Compound, Symmetry, Case, Functional, Remark, Result
Zn₃MgSeTe₃, "Cm, no. 8", -, PBEsol, -, polycrystalline shear wave velocity 1.964 km/s; Debye characteristic temperature from elastic data 216.5 K
AlAgPdHf(1 1 0) surface, "F4̄3m, no. 216", film 11.4 angstroms in thickness, HSE06, -, DOS within ~0.2 eV of EF 0.382 states/eV per atom
VNbO₅, "Pnma, no. 62", "Br-for-O substitution (site 3 of 4), 1/20 substitution", r2SCAN+rVV10, -, substitution energy E_sub 2.59 eV
NbW₂TiSe₈, "P6̄m2, no. 187", "Ta-for-W substitution, 1/8 substitution", r2SCAN+rVV10, "doubtful: the cells may differ in a second way, such as a distortion that only some of them made, so their differences needn't come from the stated change", DOS within ~0.4 eV of EF 0.392 states/eV per atom
KB₂SbO₆, "R3̄, no. 148", "Ti-for-Sb substitution, 1/4 substitution", PBEsol, -, total spin moment ms of the cell 0.999 μB; largest atomic spin magnetic moment 0.079 μB
NbHf₄N₅, "I4/m, no. 87", "neutral Hf vacancy, simulation box of 30 atoms", HSE12, -, DOS within ~0.4 eV of EF 0.196 states/eV per atom
ZrAgCu₂LiSe₄, "P4̄2m, no. 111", -, HSE06, doubtful: the cell and its end members may not have kept one structure, enthalpy of mixing ΔH_mix from the P4̄3m end members LiAg₃ZrSe₄ and LiCu₃ZrSe₄ -9.056 meV/atom
MnGeCl4, C2/m, "neutral H interstitial, 36-atom cell", MS-PBEl, -, total spin moment ms of the cell 29 μB; largest atomic spin magnetic moment 4.485 μB
Al₆Zr₅Hf, "Imm2, no. 44", short dopant–dopant distance, r2SCAN, -, DOS within ~0.4 eV of EF 0.687 states/eV per atom; pair interaction energy E_int (negative values indicate attraction) 0.003 eV
CoK₅SeO₂, "P4/mmm, no. 123", "neutral Se vacancy, simulation box of 36 atoms", r2SCAN50, -, calculated E_LUMO − E_HOMO 1.631 eV; total spin moment ms of the cell 8 μB; largest atomic spin magnetic moment 2.084 μB
PbBiPO5, P-1, -, HSE06, -, electron effective mass m* 0.72 m0
Cu₄Ni₄Rh(0 0 1) surface, "I4/mmm, no. 139", film 7.0 angstroms in thickness, HSE06, -, calculated band gap 0.00 eV
Pb₅S₂SeTe₂(0 1 0) surface, "C2/m, no. 12", film 4.4 angstroms in thickness, LDA, doubtful: it includes the strain energy of another functional's geometry, specific surface energy 0.39 J m⁻²
zircon-type scandium arsenate, -, "Si-for-As substitution, with 16.7% silicon", r2SCAN, -, total spin moment ms of the cell 1 μB; largest atomic spin magnetic moment 0.191 μB
Al₅ScAs₅Se, "P1, no. 1", -, MACE-MPA-0 (machine-learned potential), -, mean atomic volume 19.0 Å³/atom
Cd₂Pd₅Ag, "I4/mmm, no. 139", -, RPA@r2SCAN, doubtful: the cell and its end members may not have kept one structure, enthalpy of mixing ΔH_mix from the Pm3̄m end members Ag₃Cd and Pd₃Cd -35.17 meV/atom
H₂InPO₅, "P1̄, no. 2", -, HSE06, -, calculated largest energy gap near the Fermi level 5.550 eV; calculated E_LUMO − E_HOMO 5.550 eV
Al₃GaPAs₃, "P3m1, no. 156", "neutral P-on-Ga antisite defect, relative to the pure elements, supercell of 32 atoms", MACE-MPA-0 (machine-learned potential), -, energy of formation 1.54 eV
SnTa₃, "Pm3̄n, no. 223", "W-for-Sn substitution, 1/8 substitution", HISS, -, DOS within ~0.4 eV of EF 0.666 states/eV per atom
Cd₅MgTe₆(0 1 0) surface, "Cm, no. 8", film 20.6 angstroms in thickness, BLYP, doubtful: it includes the strain energy of another functional's geometry, specific surface energy 0.16 J m⁻²
β-Y2Si2O7, C2/m, "Na substituting for Y, 1 in 6", r2SCAN+D3(BJ)-ATM, doubtful: it includes the strain energy of another functional's geometry, substitution energy E_sub 10.23 eV
ZnNiPt₂, "P4/mmm, no. 123", "Co-for-Ni substitution, 1/8 substitution", r2SCAN+rVV10, doubtful: it includes the strain energy of another functional's geometry, substitution energy E_sub -0.67 eV
AlNiPdRh(1 1 0) surface, "F4̄3m, no. 216", film 4.2 angstroms in thickness, HSE12s, -, calculated band gap 0.00 eV
Cd3ZnS4, Pm, "neutral S vacancy (site 3 of 8), 32-atom cell", r2SCAN, -, mean outward displacement of first-shell atoms from the defect site -0.081 angstrom; greatest distance moved by any host atom 0.687 angstrom